Computed values

When Rb2LaLuTe4 [P2/m] is calculated with r2SCAN, the transverse wave speed c_T in a polycrystalline solid is 1.786 km/s and the elastic Debye temperature θ_D is 174.2 K. When Au5In2Sn2 [P-3m1, #164] (at 1 GPa) is calculated with WC (remark: doubtful), the D(E) averaged from about 0.2 eV below to about 0.2 eV above E_F is 0.329 states/eV per atom. When lanthanum fluoride sulfide [P4/nmm, #129] is calculated with PBEsol, the lattice parameter along the a axis is 4.005 Å, the unit cell dimension c is 6.903 Å, the mass per unit volume is 5.698 g cm⁻³, the mean NN distance is 2.671 Å, the shortest La–neighbor distance in the first coordination shell is 2.557 Å and the longest La bond length in the first coordination shell is 2.557 Å. As measured, it has a = 4.02, c = 6.99 Å (PbClF type) and a density of 5.581 g/cm³ (tetragonal PbFCl type, X-ray density). We ran HSE06 on AlCrRh4Ga2 [P4/mmm] and found that its magnetization M is 0.0 μB per atom. We ran r2SCAN on Ru3TaTi2 [Cmmm, #65] and found that its mass per unit volume is 10.76 g cm⁻³, its mean NN distance is 2.667 Å, its lattice parameter along the a axis is 4.391 Å, its lattice constant b is 13.14 Å, its unit cell dimension c is 3.103 Å and its mean distance between the ruthenium site and the 12 closest atoms is 2.823 Å. When AuCu3Sn6 [R-3m, #166] is calculated with r²SCAN+SOC, the D(E) averaged from about 0.2 eV below to about 0.2 eV above E_F is 0.388 states/eV per atom. When Fe3Mn2Zn4 [P-3m1, #164] (at 12 GPa) is calculated with HSE06, the D(E) averaged from about 0.2 eV below to about 0.2 eV above E_F is 0.383 states/eV per atom, the spin polarization ratio near the Fermi energy is -34.94 % and the highest spin magnetic moment among all atomic sites is 3.848 μB. We ran r2SCAN on IrNi6 [R-3m, #166] and found that its average volume per atom is 11 Å³/atom.